According to r2SCAN+rVV10, a surface Mo atom (bonded to H and 10 Mo; level with the adsorbate-free surface's top heavy atom; one of 4 alike) beside reacted SiH2I2 (split into Si (on Mo), 2 × H (on Mo) and 2 × I (on Mo)) on bare Mo(110) (coverage 0.89 per nm²) (remark: other products may be lower) has a bond length Mo-H of 1.93 Å, a shortest bond length Mo-Mo of 2.63 Å and a longest bond length Mo-Mo of 3.16 Å.